Calculated properties

formula; system; functional; remark; ionization potential [eV]
MoS2; atomically thin sheet, +3% uniaxial strain along a shortest lattice vector, other dimensions held; r²SCAN; -; 6.0
ScBiSb2Te6; sheet, +1% biaxial strain in its plane; PBE; doubtful; 4.9
ZrSnN2Cl2; sheet, +2% biaxial strain in its plane; PBE; -; 7.1
PbCdBr4; sheet, +0.5% biaxial strain in its plane; HSE06; -; 7.4
Bi2Se2Te; atomically thin sheet, +1.5% biaxial strain in its plane; r²SCAN; -; 6.3
ordered GeS0.25Se0.25Te0.5; atomically thin sheet, +2% biaxial strain in its plane; PBE; doubtful; 4.7
ordered BiBrCl0.5I1.5; atomically thin sheet; PBE; doubtful; 6.8
ordered W0.5Mo0.5Se0.75S0.25Te; atomically thin sheet; PBE; doubtful; 5.5
Bi2Sb4Te9; atomically thin sheet, -2% biaxial strain in its plane; HSE06@PBE; -; 5.1
ordered Sn0.5Ge0.5S0.5Se1.5; atomically thin sheet; r²SCAN; doubtful; 6.3
InI; sheet, +1.6% biaxial strain in its plane; PBE; -; 4.7
Ga2TeSe; sheet; r²SCAN; doubtful; 5.4
ordered ZrS0.25Se1.75; atomically thin sheet; PBE; -; 5.7
AlCl3; atomically thin sheet, -1% biaxial strain in its plane; PBE0@PBE; -; 9.2
PbSnO2; atomically thin sheet, +1.6% biaxial strain in its plane; LDA; -; 4.8
AlN; atomically thin sheet; PBEsol; -; 5.4